[AM05] Ag3NbS4 (space group I-43m, cubic): mh* (harmonic average over directions) = 0.984 m_e
[AK13] MgIn2SnS4 (space group I-42m, tetragonal): mh* (harmonic average over directions) = 0.705 m_e
[LDA] KLiSnS2 (space group C2/m, monoclinic) (remark: doubtful): mh* (harmonic average over directions) = 2.122 m_e
[r2SCAN] Cs4HCl2Br (space group P2/m, monoclinic) (remark: doubtful): mh* (harmonic average over directions) = 4.889 m_e
[PBEsol] BaHfSb2O8 (space group C2/m, monoclinic) (remark: doubtful): mh* (harmonic average over directions) = 3.345 m_e
[SOGGA] Al4NP3 (space group Cm, monoclinic): mh* (harmonic average over directions) = 0.362 m_e, shear modulus (VRH average) = 50.16 GPa, Hill-averaged Young's modulus = 129.3 GPa, highest Gamma-point phonon wavenumber of the calculated cell = 637.1 1/cm, Poisson's ratio (Voigt–Reuss–Hill average) = 0.289, empirically estimated Vickers hardness = 7.573 GPa
[r2SCAN] Mg2PbHgTe4 (space group P3m1, trigonal) (remark: doubtful: two programs disagree under PBEsol): mh* (harmonic average over directions) = 0.841 m_e
[PBEsol] Li2LuBiTe4 (space group P2/m, monoclinic): mh* (harmonic average over directions) = 0.260 m_e, shear modulus (VRH average) = 21.59 GPa, Hill-averaged Young's modulus = 53.78 GPa, Poisson's ratio (Voigt–Reuss–Hill average) = 0.245, polycrystalline longitudinal elastic wave velocity vl = 3.064 km/s
[HSE06] InGa5As3Sb3 (space group P3m1, trigonal) (remark: doubtful: the gap is so narrow that the bands may be inverted): mh* (harmonic average over directions) = 0.084 m_e
[MS0] ordered CdS0.25Te0.75 (space group Pmm2, orthorhombic): mh* (harmonic average over directions) = 0.202 m_e
[r2SCAN] Fr3LuF6 (space group I4/m) (remark: doubtful: two programs disagree under PBEsol): mh* (harmonic average over directions) = 7.667 m_e
[LDA+SOC] Na2ThP2 (space group P-3m1) (remark: doubtful): mh* (harmonic average over directions) = 1.175 m_e